Computed values

When the reaction CCHCHCO* → CHCHC* + CO* on Ir(211) is calculated with harmonic transition-state theory on r2SCAN+rVV10//rev-vdW-DF2 (remark: the same calculation in rev-vdW-DF2 missed its lab check on barriers), the log10(kf/s⁻¹) at 200 °C is 12.0, the log10(kf/s⁻¹) at 300 °C is 12.3, the log10(kf/s⁻¹) at 400 °C is 12.5 and the log10 of the site-normalized backward rate constant in s⁻¹ at unit coverages, 300 °C is -2.1. When the reaction Rh(acac)(CO)2* → Rh(CH3C(O)CHC(CH2)O)(CO)2* + H* on Rh(111) precovered with 23.5 B per nm² (1.57 nm² cell, acac: acetylacetonate) is calculated with harmonic transition-state theory on r2SCAN+rVV10//rev-vdW-DF2 (remark: the same calculation in rev-vdW-DF2 missed its lab check on clean surfaces' barriers; the surface itself rearranges; the layer has a lower arrangement that the search missed; the barrier may be too high, as the path starts above the reactants' lowest state; the search may have missed a lower arrangement of the layer; the slab's lower magnetic state isn't used; may be too fast, as any rise to the separated fragments isn't counted), the log10(kf/s⁻¹) at 200 °C is -12.6, the log10(kf/s⁻¹) at 300 °C is -8.4 and the log10(kf/s⁻¹) at 400 °C is -5.4. When CH3C(C)CC(CH)CH3* dissociation into CH3C(C)CH* and CH3CC* on Ru(10-11) is calculated with harmonic transition-state theory on optB88-vdW//rev-vdW-DF2 (remark: the same calculation in rev-vdW-DF2 missed its lab check on barriers), the log10(kf/s⁻¹) at 200 °C is 4.6, the log10(kf/s⁻¹) at 300 °C is 6.2, the log10(kf/s⁻¹) at 400 °C is 7.2 and the log10 of the site-normalized backward rate constant in s⁻¹ at unit coverages, 300 °C is 0.7. When the reaction Mo(N(CH3)2)* + H* → Mo* + HN(CH3)2* on Mo(321) is calculated with harmonic transition-state theory on rev-vdW-DF2 (remark: this method missed its lab check on barriers; the saddle is only one stage's, and another may be higher; the barrier may be too low, as DFT didn't follow the whole path; DFT didn't follow the whole path), the log10 of the forward rate coefficient in s⁻¹ per surface site at 200 °C, for unit coverages of the reactants is -4.3, the log10 of the forward rate coefficient in s⁻¹ per surface site at 300 °C, for unit coverages of the reactants is -1.2, the log10 of the forward rate coefficient in s⁻¹ per surface site at 400 °C, for unit coverages of the reactants is 0.9 and the log10 of the site-normalized backward rate constant in s⁻¹ at unit coverages, 300 °C is 7.1. When the surface step SiF2I(ads) → SiF2(ads) + I(ads) on CsCl-structured RuSi(110) with mixed Ru/Si termination is calculated with harmonic transition-state theory on rev-vdW-DF2 (remark: this method missed its lab check on barriers), the log10(kf/s⁻¹) at 200 °C is 10.3, the log10(kf/s⁻¹) at 300 °C is 10.7, the log10(kf/s⁻¹) at 400 °C is 11.0 and the log10 of the site-normalized backward rate constant in s⁻¹ at unit coverages, 300 °C is 9.4. When the reaction Al(N(CH3)2)F* → Al(N(CH3)2)* + F* on Al-terminated RuAl(100) is calculated with harmonic transition-state theory on RPBE//rev-vdW-DF2, the log10(kf/s⁻¹) at 200 °C is 5.9, the log10(kf/s⁻¹) at 300 °C is 7.2, the log10(kf/s⁻¹) at 400 °C is 8.1 and the log10 of the site-normalized backward rate constant in s⁻¹ at unit coverages, 300 °C is 7.8. When the reaction MoO2Br2* + SiH3* → MoO2Br* + SiH3Br* on Si-terminated hexagonal MoSi2(10-11) is calculated with harmonic transition-state theory on r2SCAN+rVV10//rev-vdW-DF2 (remark: the same calculation in rev-vdW-DF2 missed its lab check on barriers), the log10 of the forward rate coefficient in s⁻¹ per surface site at 200 °C, for unit coverages of the reactants is -6.0, the log10 of the forward rate coefficient in s⁻¹ per surface site at 300 °C, for unit coverages of the reactants is -2.7, the log10 of the forward rate coefficient in s⁻¹ per surface site at 400 °C, for unit coverages of the reactants is -0.3 and the log10 of the site-normalized backward rate constant in s⁻¹ at unit coverages, 300 °C is 3.4. We ran harmonic transition-state theory on r2SCAN+rVV10//rev-vdW-DF2 on the reaction Al(Cp)* → Al* + (Cp)* on Al-terminated θ-CuAl2(001) (remark: the same calculation in rev-vdW-DF2 missed its lab check on barriers; no saddle was found on the path) and found that its log10(kf/s⁻¹) at 200 °C is 5.5, its log10(kf/s⁻¹) at 300 °C is 6.6, its log10(kf/s⁻¹) at 400 °C is 7.5, its log10 of the site-normalized backward rate constant in s⁻¹ at unit coverages, 300 °C is 4.3 and its log10 γ at 300 °C, γ = reaction probability per gas-surface collision is 0.0. We ran harmonic transition-state theory on rev-vdW-DF2 on the fragmentation of adsorbed Al(C2H5)Br2 into AlBr2 and C2H5 adspecies on Al-terminated Al3Ti(110) (remark: this method missed its lab check on barriers) and found that its log10(kf/s⁻¹) at 200 °C is 8.8, its log10(kf/s⁻¹) at 300 °C is 9.4, its log10(kf/s⁻¹) at 400 °C is 9.8, its log10 of the site-normalized backward rate constant in s⁻¹ at unit coverages, 300 °C is 11.2 and its log10 γ at 300 °C, γ = reaction probability per gas-surface collision is 0.0. When the reaction SiBr2CH3* → CH3* + SiBr2* on Si/Ti-terminated C54-TiSi2(131) (axes a < b < c) is calculated with harmonic transition-state theory on optB88-vdW//rev-vdW-DF2 (remark: the same calculation in rev-vdW-DF2 missed its lab check on barriers; only an estimate, as no saddle converged; a reactant or product has no intact minimum), the log10(kf/s⁻¹) at 200 °C is -1.8, the log10(kf/s⁻¹) at 300 °C is 0.9 and the log10(kf/s⁻¹) at 400 °C is 2.7. When the decomposition of adsorbed SiCl2N(C(CH3)(NCH(CH3)2))(CH(CH3)2) to adsorbed SiClN(C(CH3)(NCH(CH3)2))(CH(CH3)2) and an adsorbed chlorine atom on the Ni/Si-terminated (111) surface of NiSi is calculated with harmonic transition-state theory on r2SCAN+rVV10//rev-vdW-DF2 (remark: the same calculation in rev-vdW-DF2 missed its lab check on barriers; the barrier may be too low, as DFT didn't follow the whole path), the log10(kf/s⁻¹) at 200 °C is 10.2, the log10(kf/s⁻¹) at 300 °C is 10.6 and the log10(kf/s⁻¹) at 400 °C is 10.8. When breakdown of Ti(HBr)(NH)Br already adsorbed on N/Ti-terminated TiN(100) into Ti(NH)Br* and HBr* is calculated with harmonic transition-state theory on r2SCAN+rVV10//rev-vdW-DF2 (remark: the same calculation in rev-vdW-DF2 missed its lab check on barriers; freeing the products takes more than this barrier; a reactant or product has no intact minimum), the log10(kf/s⁻¹) at 200 °C is 11.9, the log10(kf/s⁻¹) at 300 °C is 12.0 and the log10(kf/s⁻¹) at 400 °C is 12.1.